DFT results

With vdW-DF2, we obtain for HfI4 adsorbed on bare β-Mo2N(001) (coverage 0.69 per nm², intact) (remark: the surface is metastable, as it has a lower form) a shortest interfacial Hf-Mo bond, adsorbate Hf to substrate Mo of 2.98 Å. With rev-vdW-DF2, we obtain for an otherwise clean Mo(110) slab with adsorbed Hf(N(CH3)2)4 (coverage 0.89 per nm², intact) a shortest interfacial Hf-Mo bond, adsorbate Hf to substrate Mo of 2.96 Å.